{"formula": "CO₂", "sg": "R-3c", "xc": "DFT (r2SCAN)", "bulk elastic modulus [GPa]": 7, "lab value": "CO2 (I, Pa-3): bulk modulus = 6.1 GPa"}
{"formula": "Pr2SiN3", "sg": "Cmce", "case": "(021) surface", "xc": "DFT (r2SCAN)", "E_surf [J m⁻²]": 1.01}
{"formula": "rhombohedral Bi2Te3", "sg": "R-3m", "xc": "r2SCAN+D4", "E_exf [meV/Å²]": 15.6}
{"formula": "intermetallic La₂Zn₇Ga", "sg": "P4mm", "xc": "DFT (r2SCAN)", "shear modulus μ [GPa]": 38, "elastic modulus (E) [GPa]": 97}
{"formula": "intermetallic U₃Ni₃Sn₄", "sg": "I-43d", "xc": "DFT (r2SCAN)", "ρ_calc [g/cm³]": 10.78, "decomposition energy ΔEd (compound minus competing phases) [meV per atom]": -13, "cohesive energy [eV per atom]": 4.70, "density of states at the Fermi energy [per eV per atom]": 0.95}
{"formula": "Ru5CuAl6", "sg": "Immm", "xc": "DFT (r2SCAN)", "calculated band gap [eV]": 0.00}
{"formula": "Ag₃NSeO₃", "sg": "R3c", "case": "start: r²SCAN", "xc": "G0W0@r2SCAN", "lowest direct r2SCAN+G0W0 bandgap [eV]": 2.25, "ΔEg (direct minus fundamental, G0W0 from r²SCAN) [eV]": 0.15}
{"formula": "V₁₆OSe₁₅", "sg": "Fmm2", "xc": "DFT (r2SCAN)", "total magnetic moment per atom [μB/atom]": 0.00}